Formula, Symmetry, Case, Functional, Result, measured
IrGaSi, F-43m, -, DFT (PBE), magnetization M 0.0 μB/atom, -
Co2TcO6, "P-31m, No. 162", -, DFT (r2SCAN), mean atomic volume 9 A^3/atom, -
CsHg3As2, P-3m1, -, DFT (r2SCAN), magnetization M 0.0 μB/atom, -
Ta2Si2N5, "P-6m2, No. 187", -, r2SCAN+rVV10, mass density 8.12 g/cc; energy above the convex hull of competing phases 105 meV/atom; cohesion energy 6.85 eV per atom; DOS at EF 0.24 per eV per atom, -
strontium fluorochloride, "Pnma, No. 62", -, "r2SCAN, of the electrons alone, at long wavelengths", index of refraction 1.666; optical birefringence 0.022, "SrClF (P4/nmm): refractive index 1.651 (at 589 nm, middle principal value)"
Ag2GeP2, "I-42d, No. 122", -, r2SCAN+rVV10, formation enthalpy 0.0 eV per atom, -
ZrPtSb, "F-43m, No. 216", -, DFT (r2SCAN), mean atomic volume 22 A^3/atom, -
SrSbSe2Br, P212121, -, r2SCAN+rVV10, mass density 5.03 g/cc; cohesion energy 3.56 eV per atom, -
rubidium germanium iodide, "R3c, No. 161", start: r²SCAN, G0W0@r2SCAN, minimum direct G0W0 band gap (r2SCAN starting point) 1.71 eV; smallest vertical gap minus band gap by single-shot GW on r2SCAN orbitals 0.00 eV, -
InPb2Bi, "P4/mmm, No. 123", -, r2SCAN+rVV10, mean atomic volume 30 A^3/atom, -
copper(I) selenocyanate, "P63mc, No. 186", -, hybrid DFT (HSE06), computed bandgap 3.1 eV, -
defect chalcopyrite cadmium gallium selenide, "I-4, No. 82", -, DD-r2SCANH with spin-orbit coupling, offset of the lowest direct gap above the band gap computed with DD-r²SCANH 0.00 eV, -